DFT results

We ran HSE06 on Ca3YLu2Rh6 [Cmmm, No. 65] (remark: without LO-TO splitting) and found that its highest zone-center phonon is 243 cm⁻¹.

We ran vdW-DF on Ni3In [P63/mmc] (+3% biaxial strain in the (11-20) plane) and found that its magnetic moment is 0.00 μB per atom.

We ran r2SCAN on LaPtIn3 [I4mm, No. 107] (biaxial ε_∥ = -2%, (001) plane) and found that its density of states within about 0.2 eV of the Fermi level is 0.424 states/eV per atom, its energy relative to the unstrained cell is 3.265 meV/atom and its mean in-plane stress, positive in tension is -1.322 GPa.

When CoNi2Ru [I4/mmm, No. 139] is calculated with PBEsol, the transverse speed of sound in a polycrystal is 3.550 km/s and the elastic Debye temperature is 529.9 K.

We ran LDA on MnFeSi8 [Cmmm] (remark: doubtful: it includes the strain energy of another functional's geometry) and found that its formation energy is -0.23 eV per atom.

We ran HSE06 on Ta3Mn3Ir3Al2Tl [Imm2, No. 44] ((001) in-plane biaxial strain of -2.25%, no out-of-plane cell relaxation) and found that its calculated band gap is 0.95 eV.

When InAsO4 [I4_1/amd, No. 141] is calculated with LDA, the elastic constant C33 is 377.2 GPa, the elastic constant C44 is 64.64 GPa, the Poisson's ratio (Hill average) is 0.336, the longitudinal speed of sound in a polycrystal is 6.363 km/s, the transverse speed of sound in a polycrystal is 3.166 km/s and the elastic Debye temperature is 464.3 K.

We ran r2SCAN on HfO2 [P4_2/nmc, No. 137] and found that its lattice constant a is 3.561 Å, its lattice constant c is 5.174 Å, its density is 10.65 g/cm³, its mean distance to the nearest neighbour is 2.051 Å and its mean distance from Hf to its 4 nearest neighbours is 2.051 Å. Measurements on HfO2 (phase not stated) find a density of 10.2 g/cm³.

We ran PET-OMAD-S+D3(BJ) (machine-learned potential) on Ga5Al2P3Sb4 [R3m] and found that its lowest optical phonon at the zone centre (negative if imaginary) is 27.22 cm⁻¹.

When SrCa2Zr3N6 [C2/m, No. 12] is calculated with HSE06, the volume is 13.6 Å³ per atom.

When zincblende ZnO (ε_[001] = +4.5%, uniaxial) is calculated with TM, the energy relative to the unstrained cell is 4.078 meV/atom and the uniaxial stress, positive in tension is 2.891 GPa.

When Ba2AlTaO6 [Fm-3m, No. 225] (ε = +1.5% along [001], all other strain components zero) is calculated with CAM-B3LYP, the calculated band gap is 8.26 eV.

We ran r2SCAN on Sr4ZnCdP2As2 [Pm, No. 6] and found that its volume is 28.9 Å³ per atom.

When Nb3Co2Cu [P-3m1, No. 164] (ε_[11-20] = -1%, uniaxial) is calculated with r2SCAN, the density of states within about 0.2 eV of the Fermi level is 0.801 states/eV per atom, the energy relative to the unstrained cell is 0.892 meV/atom and the uniaxial stress, positive in tension is -2.079 GPa.

When InGa5Al2Sb8 [R3m, No. 160] is calculated with r2SCAN, the density is 5.198 g/cm³, the mean distance to the nearest neighbour is 2.669 Å, the lattice constant a is 4.382 Å, the lattice constant c is 85.95 Å and the mean distance from the Sb site to its 4 nearest neighbours is 2.685 Å.

We ran MACE-MPA-0 (machine-learned potential) on Li2TiTeO6 [Fm-3m, No. 225] and found that its lowest optical phonon at the zone centre (negative if imaginary) is -205.6 cm⁻¹.